Simulation summary

| compound | case | method | remark | maximum possible log10 k∞ at 200 °C, k∞ in s⁻¹ | maximum possible log10 k∞ at 300 °C, k∞ in s⁻¹ | maximum possible log10 k∞ at 400 °C, k∞ in s⁻¹ |
|---|---|---|---|---|---|---|
| gas-phase reaction Ca(thd)2 → Ca(thd) + thd | thd: 2,2,6,6-tetramethyl-3,5-heptanedionato | a collision-limit estimate on ωB97M-V//PBE0-D3(BJ) | not checked against measurements | -36.7 | -26.5 | -19.3 |
| gas-phase reaction Co(acac)(CO)2 → Co(CO)2 + acac | acac: acetylacetonato | a collision-limit estimate on CCSD(T)//PBE0-D3(BJ) | not checked against measurements; a ground state's spin is unsure | -20.3 | -13.5 | -8.7 |
| gas-phase reaction In(nPr)3 → In(nPr)2 + nPr | - | a collision-limit estimate on ωB97M(2)//PBE0-D3(BJ) | not checked against measurements | -7.2 | -2.2 | 1.3 |
| gas-phase reaction SnMe3(NHtBu) → SnMe3 + NHtBu | - | a collision-limit estimate on PBE0-D3(BJ) | not checked against measurements | -11.8 | -6.3 | -2.4 |